According to HSE06 ΔSCF on r²SCAN geometries, the vacancy–zinc complex (VO–ZnCu) in dicopper oxide in Pn3̄m (charge +1, atom: Cu with 1 O at 1.93 Å, 2 Cu at 2.42 to 2.43 Å and 1 Zn at 2.48 Å, 1.5 Å from the defect) (remark: such values missed their lab check, which had only other elements) has a Cu 2p core-level binding energy shift from the defect-free crystal of 0.89 eV.